We ran PBEsol (partly with r²SCAN force constants) + T-matrix and Boltzmann transport on In on Si's site in beta-Si3N4 [P63/m] (charge -1, no free-carrier scattering, 1e20 defects/cm³, averaged over directions) (remark: the same calculation in r2SCAN missed its lab check on dopants that give free carriers; the defect's scattering is probably a little low; may not be converged in the phonon mesh; this method makes the pure crystal's conductivity far too high) and found that its lattice thermal conductivity at room temperature with a boundary scattering length of 20 nm is 15.3 W/m·K, its lattice thermal conductivity at room temperature with a boundary scattering length of 100 nm is 25.5 W/m·K and its lattice thermal conductivity at room temperature with a boundary scattering length of 1000 nm is 36.5 W/m·K.

We ran RPBE on rescaled r²SCAN geometries on a free-standing [100] nanowire (d = 1.35 nm) of Cu [Fm-3m, #225] (45 atoms in one repeat length) (remark: not checked against measurements) and found that its E − E_bulk per atom at 0 K is 0.298 eV atom⁻¹ and its (E − E_bulk)/A at 0 K (A the nominal surface area) is 1.34 J/m².